Relaxed structures from a DFT study of an N vacancy near the interface of SiO2 on the polar faces of GaN

They can include metastable forms and reference structures, such as a clean host or a free molecule. Learned potentials proposed many of the starting structures, and made any amorphous part.

A reaction's end (Ga79H8N74O73Si33, charge +1), relaxed in r2SCAN:
267
Lattice="11.4786 0 0 -0.4415 11.4701 0 0.483 -0.349 25.1699" pbc="T T T"
N 2.279 8.877 0.423
N 8.438 7.223 0.504
N 5.394 8.06 0.644
N 4.58 11.143 0.589
N 9.363 4.201 0.705
N 6.221 4.912 0.747
N 3.18 5.759 0.673
N 0.09 6.502 0.699
N 1.875 0.485 0.847
N 0.994 3.489 0.841
N 10.691 9.581 0.826
N 7.708 10.377 0.843
N 10.3 1.207 0.905
N 7.18 1.952 0.91
N 4.102 2.749 0.97
Ga 7.997 5.455 1.237
Ga 1.849 7.092 1.235
Ga 10.231 7.754 1.246
Ga 4.048 9.381 1.189
Ga 3.705 0.907 1.338
Ga 11.109 4.761 1.348
Ga 4.949 6.258 1.284
Ga 7.18 8.571 1.306
Ga 1.009 10.115 1.31
Ga 6.742 0.131 1.372
Ga 8.966 2.447 1.435
Ga 2.747 4.022 1.413
Ga 0.549 1.724 1.495
Ga 5.867 3.213 1.525
Ga 9.44 10.909 1.49
N 4.906 6.338 3.211
N 1.86 7.075 3.228
N 10.22 7.786 3.247
N 4.063 9.359 3.199
N 6.74 0.14 3.341
N 3.672 0.927 3.332
N 11.132 4.736 3.313
N 8.032 5.505 3.266
N 7.171 8.547 3.27
N 1.001 10.094 3.277
N 0.573 1.694 3.418
N 8.944 2.446 3.393
N 2.758 3.999 3.357
N 9.404 10.857 3.416
N 5.868 3.243 3.473
Ga 6.233 5.096 3.803
Ga 3.172 5.803 3.905
Ga 0.094 6.536 3.893
Ga 8.481 7.269 3.936
Ga 5.381 8.099 3.882
Ga 2.327 8.839 3.913
Ga 10.726 9.55 3.941
Ga 1.905 0.396 3.959
Ga 10.285 1.175 4.024
Ga 7.192 1.91 4.01
Ga 4.077 2.71 4.003
Ga 0.992 3.487 3.988
Ga 9.367 4.243 3.958
Ga 7.625 10.325 3.962
Ga 4.53 11.108 3.951
H 5.864 5.552 5.41
N 1.907 0.385 5.918
N 7.219 1.834 5.946
N 1.035 3.449 5.923
N 9.436 4.2 5.911
N 3.183 5.777 5.863
N 0.108 6.515 5.872
N 8.461 7.201 5.914
N 5.402 8.114 5.867
N 2.337 8.836 5.881
N 10.738 9.537 5.899
N 7.648 10.28 5.922
N 4.545 11.109 5.921
N 10.306 1.14 5.973
N 4.138 2.728 5.965
H 6.879 4.406 6.474
Ga 11.199 4.713 6.538
Ga 4.867 6.397 6.522
Ga 1.869 7.058 6.499
Ga 10.257 7.776 6.544
Ga 6.771 0.065 6.58
Ga 3.655 0.898 6.566
Ga 0.607 1.665 6.575
Ga 8.97 2.416 6.553
Ga 2.773 3.999 6.564
Ga 7.179 8.519 6.578
Ga 4.083 9.349 6.572
Ga 1.006 10.083 6.576
Ga 9.418 10.802 6.554
Ga 5.917 3.034 6.664
Ga 8.214 5.444 6.696
N 1.938 7.03 8.424
N 6.774 0.107 8.536
N 3.65 0.882 8.514
N 0.618 1.653 8.531
N 8.932 2.431 8.479
N 2.733 3.991 8.499
N 11.158 4.693 8.481
N 5.02 6.235 8.46
N 10.268 7.778 8.494
N 7.207 8.53 8.538
N 4.132 9.296 8.542
N 9.441 10.789 8.503
N 5.849 3.171 8.568
N 8.069 5.487 8.614
N 1.02 10.076 8.553
Ga 10.284 1.147 9.035
Ga 0.169 6.502 9.013
Ga 4.041 2.699 9.101
Ga 2.339 8.78 9.148
Ga 4.553 11.111 9.146
Ga 1.914 0.377 9.245
Ga 7.194 1.9 9.182
Ga 0.991 3.439 9.206
Ga 9.408 4.179 9.176
Ga 6.282 4.95 9.245
Ga 3.226 5.753 9.164
Ga 8.527 7.278 9.234
Ga 5.47 8.007 9.2
Ga 10.755 9.524 9.222
Ga 7.686 10.314 9.188
N 10.245 1.163 10.91
N 0.237 6.502 10.873
N 3.99 2.738 10.974
N 7.142 1.93 11.114
N 9.377 4.179 11.1
N 3.249 5.752 11.079
N 2.384 8.781 11.092
N 7.752 10.343 11.132
N 4.546 11.13 11.125
N 0.916 3.411 11.226
N 6.228 4.935 11.246
N 8.523 7.253 11.196
N 5.496 8.027 11.213
N 1.941 0.387 11.296
N 10.802 9.465 11.257
Ga 4.138 9.318 11.494
Ga 11.126 4.827 11.633
Ga 6.812 0.133 11.731
Ga 0.445 1.55 11.732
Ga 8.939 2.39 11.704
Ga 5.729 3.097 11.747
Ga 10.366 7.573 11.699
Ga 9.55 10.886 11.703
Ga 3.76 1.026 11.777
Ga 2.733 3.991 11.806
Ga 8.029 5.43 11.781
Ga 1.913 6.98 11.784
Ga 7.279 8.596 11.908
Ga 1.106 10.015 11.929
Ga 4.927 6.248 11.961
O 10.642 6.037 13.066
O 10.976 0.308 13.201
O 4.895 2.022 13.219
H 2.761 3.978 13.328
H 1.712 6.894 13.292
O 8.942 1.956 13.458
O 6.211 11.28 13.466
O 8.19 5.296 13.567
O 7.399 8.908 13.699
O 1.484 9.756 13.668
O 4.819 6.357 13.779
Si 9.838 0.9 14.281
Si 9.612 5.566 14.256
Si 7.081 10.329 14.429
Si 4.974 2.415 14.826
O 8.516 11.084 14.758
O 6.073 3.628 14.869
O 10.148 4.223 14.948
O 3.193 8.073 14.886
Si 2.406 9.486 14.951
O 3.559 10.642 14.965
Si 3.953 6.663 15.115
O 3.521 2.906 15.334
O 2.836 5.48 15.315
O 9.643 6.815 15.283
O 10.599 1.66 15.484
O 0.992 3.497 15.666
O 6.108 10.223 15.734
O 5.451 1.191 15.755
Si 10.907 3.193 15.937
Si 2.502 4.019 15.929
O 7.39 5.832 16.031
Si 4.746 11.073 15.993
Si 6.792 4.306 16.164
O 1.552 9.542 16.307
Si 8.534 6.94 16.443
O 4.81 6.782 16.523
O 8.201 8.52 16.647
O 7.916 3.284 16.703
O 10.512 9.872 16.853
O 5.631 4.437 17.294
O 10.364 3.354 17.47
O 2.621 4.111 17.514
Si 0.504 9.591 17.51
Si 9.032 9.648 17.485
O 4.227 10.804 17.499
O 8.12 10.972 17.676
Si 5.283 5.932 17.847
O 9.132 6.473 17.872
Si 8.834 3.2 18.048
O 0.525 8.173 18.313
O 0.924 10.801 18.523
O 6.614 6.426 18.681
O 8.592 1.816 18.827
Si 2.753 4.873 18.914
O 4.068 5.827 18.901
Si 4.883 -0.173 19.028
Si 8.018 0.315 18.987
O 9.38 9.189 19.007
O 6.427 0.28 19.137
O 8.367 4.361 19.089
Si 8.147 5.969 19.061
O 1.465 5.807 19.203
O 3.998 1.162 19.294
Si 0.998 7.303 19.599
Si 1.197 -0.128 20.05
O 2.916 3.668 19.957
O 4.038 10.051 20.013
O 1.638 1.415 20.27
Si 3.12 2.109 20.285
O 2.273 8.052 20.253
O 8.15 11.074 20.336
Si 9.436 10.103 20.353
O 8.606 6.62 20.46
O 10.699 11.102 20.473
O 11.242 7.133 20.659
Si 2.872 9.39 20.938
O 1.687 10.484 21.051
Si 9.777 7.369 21.293
O 9.485 8.954 21.478
O 3.932 2.209 21.681
O 5.345 0.064 22.316
O 3.233 8.961 22.476
Si 4.817 1.493 22.802
O 9.667 6.762 22.824
O 5.737 8.982 23.348
O 4.904 4.484 23.488
O 11.053 4.584 23.543
O 2.303 5.077 23.505
O 1.092 7.673 23.504
O 9.747 2.231 23.63
O 6.03 2.25 23.585
O 8.35 4.433 23.647
O 6.966 6.576 23.633
O 1.11 1.222 23.737
O 7.782 -0.226 23.811
O 4.272 6.929 23.771
O 8.312 8.648 23.832
Si 2.259 8.729 23.765
Ga 5.597 10.715 23.75
O 9.908 10.662 23.825
Ga 6.586 4.018 23.947
Ga 0.735 5.918 23.895
Si 8.521 7.061 23.924
O 1.602 10.223 23.872
O 3.694 1.038 23.956
Si 9.776 3.773 24.044
Si 3.751 5.405 24.042
Si 5.729 7.587 24.038
Ga 10.845 0.905 24.092
Si 8.439 10.184 24.237
Si 2.296 0.298 24.252
H 1.48 3.078 24.987
H 11.119 9.351 24.979
H 7.628 1.578 25.052
H 4.687 2.421 25.124

A reaction's end (Ga79H8N74O73Si33, charge +1), relaxed in r2SCAN:
267
Lattice="11.4786 0 0 -0.4415 11.4701 0 0.483 -0.349 25.1699" pbc="T T T"
N 2.296 8.859 0.427
N 8.462 7.219 0.482
N 5.412 8.043 0.639
N 4.596 11.12 0.586
N 9.399 4.173 0.679
N 3.198 5.746 0.687
N 0.108 6.484 0.704
N 1.887 0.466 0.839
N 7.226 1.902 0.844
N 1.013 3.478 0.85
N 6.244 4.891 0.772
N 10.708 9.567 0.824
N 7.729 10.356 0.832
N 10.323 1.191 0.895
N 4.077 2.721 0.932
Ga 8.05 5.443 1.171
Ga 1.863 7.078 1.25
Ga 10.252 7.743 1.249
Ga 4.065 9.36 1.198
Ga 3.711 0.876 1.338
Ga 4.961 6.255 1.279
Ga 7.199 8.556 1.304
Ga 1.024 10.098 1.312
Ga 6.761 0.102 1.369
Ga 8.988 2.429 1.425
Ga 5.869 3.116 1.399
Ga 2.76 4.014 1.436
Ga 11.127 4.745 1.361
Ga 0.568 1.71 1.495
Ga 9.458 10.895 1.488
N 8.093 5.507 3.207
N 4.965 6.303 3.231
N 1.888 7.055 3.243
N 10.24 7.776 3.243
N 4.086 9.322 3.21
N 6.751 0.117 3.334
N 3.677 0.89 3.325
N 5.878 3.139 3.337
N 11.141 4.726 3.321
N 7.187 8.538 3.264
N 1.015 10.076 3.278
N 0.586 1.686 3.418
N 8.954 2.439 3.378
N 2.777 3.991 3.374
N 9.417 10.85 3.413
Ga 6.308 4.981 3.473
Ga 3.205 5.798 3.943
Ga 0.11 6.527 3.906
Ga 8.497 7.269 3.942
Ga 5.415 8.066 3.908
Ga 2.341 8.825 3.928
Ga 10.737 9.541 3.949
Ga 1.907 0.379 3.967
Ga 10.293 1.171 4.023
Ga 7.201 1.891 3.989
Ga 4.09 2.667 3.988
Ga 1 3.481 4.001
Ga 9.374 4.234 3.97
Ga 7.638 10.317 3.965
Ga 4.543 11.079 3.954
H 4.812 4.579 4.85
H 5.421 4.749 5.285
N 1.893 0.383 5.921
N 7.173 1.916 5.933
N 0.993 3.474 5.933
N 9.319 4.256 5.917
N 3.254 5.788 5.915
N 0.12 6.518 5.878
N 8.466 7.239 5.902
N 5.426 8.045 5.89
N 2.343 8.83 5.892
N 10.733 9.543 5.902
N 7.632 10.32 5.922
N 4.544 11.086 5.921
N 10.284 1.165 5.969
N 4.106 2.696 5.962
Ga 8.942 2.453 6.545
Ga 11.117 4.737 6.538
Ga 1.893 7.047 6.521
Ga 10.244 7.769 6.543
Ga 6.751 0.113 6.578
Ga 3.647 0.884 6.57
Ga 0.593 1.676 6.574
Ga 2.75 4.002 6.572
Ga 7.891 5.463 6.599
Ga 7.19 8.544 6.58
Ga 4.097 9.316 6.583
Ga 1.002 10.078 6.583
Ga 9.413 10.817 6.552
Ga 5.881 3.146 6.658
Ga 4.974 6.338 6.678
N 1.919 7.041 8.444
N 6.757 0.133 8.532
N 3.636 0.895 8.517
N 0.601 1.663 8.527
N 8.911 2.445 8.469
N 2.71 4.007 8.508
N 11.125 4.708 8.477
N 10.246 7.789 8.493
N 7.186 8.551 8.543
N 9.427 10.804 8.499
N 5.835 3.216 8.562
N 8.008 5.498 8.577
N 4.977 6.274 8.6
N 4.121 9.309 8.551
N 1.007 10.085 8.558
Ga 10.263 1.166 9.028
Ga 0.144 6.515 9.011
Ga 4.023 2.717 9.1
Ga 9.358 4.215 9.14
Ga 4.537 11.125 9.149
Ga 1.897 0.389 9.245
Ga 7.174 1.927 9.173
Ga 0.96 3.453 9.2
Ga 3.186 5.765 9.216
Ga 8.499 7.273 9.212
Ga 2.327 8.791 9.161
Ga 10.737 9.533 9.219
Ga 7.671 10.334 9.183
Ga 6.261 4.98 9.297
Ga 5.457 8.044 9.252
N 10.223 1.178 10.902
N 0.216 6.516 10.872
N 3.975 2.755 10.976
N 7.119 1.948 11.107
N 9.345 4.199 11.077
N 3.212 5.759 11.131
N 2.367 8.793 11.105
N 7.733 10.359 11.127
N 4.528 11.146 11.127
N 0.889 3.424 11.219
N 8.498 7.262 11.187
N 1.921 0.402 11.293
N 6.205 4.947 11.288
N 5.475 8.052 11.257
N 10.782 9.479 11.257
Ga 4.115 9.34 11.524
Ga 11.095 4.838 11.615
Ga 6.795 0.15 11.727
Ga 0.422 1.564 11.728
Ga 8.919 2.412 11.689
Ga 10.34 7.586 11.687
Ga 9.531 10.903 11.695
Ga 3.739 1.041 11.77
Ga 5.71 3.109 11.762
Ga 2.701 3.991 11.823
Ga 8.012 5.443 11.794
Ga 1.877 6.997 11.809
Ga 7.269 8.612 11.912
Ga 1.086 10.031 11.931
Ga 4.902 6.263 11.99
O 10.62 6.045 13.057
O 10.967 0.333 13.192
O 4.883 2.031 13.223
H 2.707 3.924 13.345
H 1.653 6.94 13.315
O 8.936 1.983 13.448
O 6.646 -0.182 13.462
O 8.183 5.291 13.579
O 7.414 8.925 13.702
O 1.479 9.784 13.67
O 4.803 6.372 13.808
Si 9.83 0.926 14.271
Si 9.607 5.574 14.258
Si 7.083 10.345 14.426
Si 4.968 2.423 14.829
O 8.512 11.109 14.751
O 6.063 3.64 14.869
O 3.159 8.079 14.905
O 10.16 4.242 14.957
Si 2.398 9.506 14.952
O 3.57 10.643 14.952
Si 3.929 6.675 15.137
O 3.517 2.91 15.341
O 2.819 5.485 15.334
O 9.632 6.827 15.28
O 10.588 1.676 15.482
O 0.991 3.493 15.698
O 6.114 10.236 15.734
O 5.451 1.2 15.755
Si 10.902 3.203 15.947
Si 2.501 4.019 15.945
O 7.369 5.857 16.03
Si 4.749 11.08 15.986
Si 6.781 4.327 16.159
O 1.553 9.593 16.312
Si 8.524 6.954 16.44
O 4.782 6.8 16.548
O 7.911 3.311 16.699
O 8.199 8.534 16.651
O 10.511 9.885 16.849
O 5.623 4.452 17.293
O 10.353 3.359 17.479
O 2.643 4.101 17.529
Si 0.501 9.608 17.51
Si 9.033 9.662 17.485
O 4.222 10.808 17.489
O 8.12 10.984 17.676
Si 5.272 5.942 17.859
O 9.121 6.478 17.867
Si 8.82 3.212 18.048
O 0.533 8.178 18.295
O 0.909 10.806 18.542
O 6.605 6.439 18.686
O 8.569 1.828 18.825
Si 2.753 4.871 18.926
O 4.07 5.823 18.927
Si 4.874 -0.17 19.018
Si 8.01 0.323 18.986
O 9.39 9.207 19.007
O 6.419 0.278 19.134
O 8.356 4.37 19.094
Si 8.137 5.978 19.058
O 1.462 5.81 19.192
O 3.99 1.169 19.282
Si 0.998 7.308 19.583
O 2.901 3.671 19.979
O 4.025 10.058 20.006
Si 1.192 -0.127 20.069
O 2.271 8.051 20.247
O 1.643 1.412 20.294
Si 3.123 2.109 20.287
O 8.145 11.084 20.334
Si 9.433 10.115 20.357
O 8.6 6.631 20.455
O 10.693 11.116 20.498
O 11.239 7.144 20.64
Si 2.869 9.387 20.936
O 1.68 10.476 21.065
Si 9.777 7.376 21.279
O 9.482 8.959 21.475
O 3.96 2.2 21.67
O 5.378 0.045 22.296
O 3.242 8.95 22.47
Si 4.841 1.468 22.782
O 9.675 6.756 22.808
O 5.74 8.96 23.339
O 4.918 4.463 23.51
O 11.064 4.58 23.513
O 2.318 5.044 23.525
O 1.114 7.647 23.502
O 6.052 2.231 23.568
O 9.778 2.21 23.596
O 6.98 6.556 23.629
O 1.133 1.206 23.728
O 8.368 4.409 23.656
Ga 5.612 10.693 23.74
O 7.798 -0.247 23.792
O 4.283 6.908 23.771
O 8.307 8.639 23.813
Si 2.274 8.709 23.764
O 9.928 10.643 23.82
O 3.716 0.995 23.929
Ga 6.605 3.996 23.927
Ga 0.752 5.897 23.899
Si 8.535 7.058 23.909
O 1.607 10.197 23.874
Si 9.807 3.748 24.022
Si 5.742 7.568 24.033
Ga 10.87 0.885 24.083
Si 3.764 5.386 24.056
Si 2.312 0.274 24.243
Si 8.457 10.169 24.228
H 7.717 1.485 24.988
H 1.507 3.076 24.996
H 11.138 9.338 24.976
H 4.579 2.386 25.085

A reaction's end (Ga79H8N74O73Si33, charge +1), relaxed in r2SCAN:
267
Lattice="11.4786 0 0 -0.4415 11.4701 0 0.483 -0.349 25.1699" pbc="T T T"
N 2.278 8.878 0.423
N 8.437 7.224 0.505
N 5.393 8.061 0.644
N 4.578 11.144 0.589
N 9.361 4.202 0.705
N 6.22 4.913 0.747
N 3.179 5.76 0.673
N 0.089 6.503 0.699
N 1.874 0.486 0.847
N 0.993 3.49 0.841
N 10.69 9.582 0.826
N 7.707 10.378 0.842
N 10.299 1.209 0.905
N 7.178 1.953 0.909
N 4.101 2.751 0.97
Ga 7.996 5.456 1.238
Ga 1.847 7.093 1.235
Ga 10.23 7.755 1.246
Ga 4.047 9.382 1.189
Ga 3.704 0.909 1.338
Ga 11.107 4.762 1.347
Ga 4.948 6.259 1.285
Ga 7.179 8.572 1.306
Ga 1.008 10.116 1.31
Ga 6.741 0.132 1.373
Ga 8.965 2.448 1.435
Ga 2.746 4.024 1.414
Ga 0.548 1.726 1.495
Ga 5.866 3.214 1.525
Ga 9.439 10.91 1.49
N 4.904 6.339 3.21
N 1.858 7.077 3.228
N 10.219 7.787 3.246
N 4.061 9.36 3.198
N 6.739 0.141 3.34
N 3.671 0.928 3.332
N 11.13 4.737 3.312
N 8.031 5.506 3.266
N 7.17 8.548 3.27
N 1 10.095 3.276
N 0.572 1.695 3.418
N 8.943 2.447 3.392
N 2.757 4 3.357
N 9.403 10.858 3.416
N 5.867 3.244 3.473
Ga 6.232 5.097 3.803
Ga 3.17 5.804 3.905
Ga 0.093 6.537 3.893
Ga 8.48 7.27 3.936
Ga 5.38 8.101 3.882
Ga 2.325 8.84 3.913
Ga 10.725 9.552 3.941
Ga 1.904 0.397 3.959
Ga 10.284 1.176 4.024
Ga 7.191 1.911 4.011
Ga 4.076 2.711 4.003
Ga 0.991 3.488 3.988
Ga 9.366 4.244 3.958
Ga 7.623 10.326 3.963
Ga 4.529 11.109 3.951
H 5.862 5.553 5.41
N 1.906 0.386 5.917
N 7.219 1.835 5.946
N 1.034 3.45 5.923
N 9.435 4.201 5.911
N 3.182 5.778 5.863
N 0.107 6.516 5.872
N 8.46 7.202 5.914
N 5.401 8.115 5.867
N 2.336 8.837 5.881
N 10.737 9.537 5.898
N 7.647 10.28 5.922
N 4.545 11.11 5.921
N 10.305 1.141 5.973
N 4.137 2.729 5.965
H 6.878 4.407 6.472
Ga 11.198 4.714 6.538
Ga 4.865 6.398 6.522
Ga 1.868 7.059 6.499
Ga 10.256 7.777 6.544
Ga 6.77 0.066 6.58
Ga 3.654 0.899 6.566
Ga 0.606 1.666 6.575
Ga 8.969 2.417 6.553
Ga 2.772 4 6.564
Ga 7.178 8.52 6.578
Ga 4.082 9.35 6.572
Ga 1.005 10.084 6.576
Ga 9.417 10.802 6.554
Ga 5.917 3.034 6.664
Ga 8.213 5.445 6.695
N 1.937 7.031 8.424
N 6.774 0.107 8.536
N 3.65 0.883 8.513
N 0.617 1.653 8.531
N 8.931 2.431 8.479
N 2.732 3.992 8.498
N 11.158 4.694 8.481
N 5.019 6.236 8.459
N 10.267 7.778 8.493
N 7.207 8.531 8.538
N 4.131 9.297 8.542
N 9.44 10.79 8.503
N 5.848 3.171 8.568
N 8.069 5.488 8.613
N 1.019 10.077 8.553
Ga 10.284 1.148 9.035
Ga 0.168 6.503 9.013
Ga 4.04 2.7 9.101
Ga 2.339 8.781 9.148
Ga 4.552 11.112 9.146
Ga 1.914 0.378 9.245
Ga 7.193 1.901 9.181
Ga 0.99 3.44 9.206
Ga 9.408 4.179 9.176
Ga 6.281 4.951 9.245
Ga 3.226 5.754 9.163
Ga 8.527 7.279 9.234
Ga 5.469 8.008 9.2
Ga 10.755 9.525 9.222
Ga 7.685 10.315 9.188
N 10.245 1.163 10.91
N 0.237 6.503 10.874
N 3.99 2.738 10.974
N 7.141 1.931 11.114
N 9.376 4.18 11.1
N 3.249 5.753 11.079
N 2.383 8.781 11.092
N 7.751 10.344 11.132
N 4.545 11.131 11.124
N 0.916 3.412 11.225
N 6.227 4.936 11.246
N 8.522 7.254 11.196
N 5.495 8.027 11.212
N 1.94 0.388 11.296
N 10.801 9.466 11.257
Ga 4.137 9.318 11.494
Ga 11.126 4.827 11.633
Ga 6.811 0.133 11.731
Ga 0.445 1.551 11.731
Ga 8.938 2.391 11.704
Ga 5.728 3.097 11.746
Ga 10.366 7.574 11.698
Ga 9.549 10.886 11.703
Ga 3.759 1.027 11.776
Ga 2.733 3.992 11.805
Ga 8.028 5.431 11.78
Ga 1.913 6.981 11.784
Ga 7.278 8.596 11.907
Ga 1.106 10.015 11.929
Ga 4.927 6.248 11.961
O 10.64 6.037 13.066
O 10.974 0.308 13.202
O 4.893 2.022 13.22
H 2.76 3.977 13.328
H 1.712 6.894 13.292
O 8.941 1.956 13.458
O 6.21 11.281 13.466
O 8.188 5.298 13.567
O 7.398 8.909 13.699
O 1.484 9.755 13.668
O 4.821 6.358 13.779
Si 9.837 0.9 14.28
Si 9.61 5.566 14.256
Si 7.08 10.33 14.429
Si 4.972 2.414 14.827
O 8.515 11.084 14.758
O 6.072 3.626 14.871
O 10.144 4.222 14.948
O 3.193 8.073 14.886
Si 2.404 9.484 14.95
O 3.556 10.641 14.967
Si 3.954 6.663 15.114
O 3.519 2.905 15.334
O 2.837 5.479 15.313
O 9.641 6.814 15.283
O 10.599 1.66 15.483
O 0.99 3.499 15.663
O 6.107 10.223 15.734
O 5.449 1.191 15.755
Si 10.906 3.194 15.936
Si 2.501 4.019 15.927
O 7.391 5.828 16.033
Si 4.745 11.072 15.993
Si 6.791 4.303 16.166
O 1.549 9.538 16.306
Si 8.533 6.938 16.444
O 4.811 6.78 16.524
O 8.199 8.518 16.648
O 7.915 3.28 16.705
O 10.51 9.869 16.855
O 5.63 4.434 17.296
O 10.363 3.354 17.47
O 2.619 4.112 17.512
Si 0.503 9.589 17.51
Si 9.03 9.645 17.486
O 4.228 10.803 17.5
O 8.118 10.97 17.677
Si 5.283 5.93 17.848
O 9.132 6.471 17.872
Si 8.833 3.197 18.049
O 0.524 8.172 18.316
O 0.924 10.8 18.522
O 6.614 6.424 18.682
O 8.594 1.813 18.829
Si 2.752 4.871 18.913
O 4.067 5.825 18.901
Si 4.884 -0.175 19.029
Si 8.018 0.314 18.989
O 9.376 9.185 19.009
O 6.427 0.279 19.138
O 8.367 4.359 19.09
Si 8.147 5.967 19.062
O 1.464 5.806 19.203
O 3.998 1.16 19.296
Si 0.998 7.301 19.601
Si 1.197 -0.13 20.048
O 2.915 3.666 19.955
O 4.039 10.049 20.014
O 1.638 1.413 20.271
Si 3.12 2.107 20.285
O 2.273 8.049 20.254
O 8.149 11.072 20.337
Si 9.435 10.1 20.354
O 8.606 6.617 20.461
O 10.698 11.099 20.471
O 11.242 7.13 20.662
Si 2.872 9.388 20.938
O 1.686 10.482 21.049
Si 9.777 7.367 21.293
O 9.486 8.952 21.479
O 3.931 2.21 21.681
O 5.342 0.065 22.317
O 3.232 8.961 22.476
Si 4.815 1.494 22.802
O 9.667 6.76 22.826
O 5.738 8.983 23.348
O 4.902 4.484 23.489
O 11.052 4.584 23.543
O 2.302 5.079 23.505
O 1.09 7.675 23.505
O 9.746 2.232 23.629
O 6.03 2.251 23.585
O 8.348 4.433 23.645
O 6.966 6.577 23.633
O 1.109 1.224 23.737
O 7.781 -0.226 23.811
O 4.272 6.929 23.77
O 8.313 8.649 23.831
Si 2.258 8.73 23.765
Ga 5.596 10.715 23.75
O 9.907 10.664 23.824
Ga 6.585 4.019 23.947
Ga 0.733 5.919 23.895
Si 8.521 7.062 23.925
O 1.603 10.225 23.871
O 3.692 1.041 23.957
Si 9.775 3.774 24.043
Si 3.75 5.406 24.042
Si 5.729 7.588 24.039
Ga 10.844 0.906 24.092
Si 8.438 10.185 24.237
Si 2.295 0.3 24.252
H 1.48 3.08 24.987
H 11.118 9.352 24.978
H 7.626 1.579 25.052
H 4.684 2.423 25.124
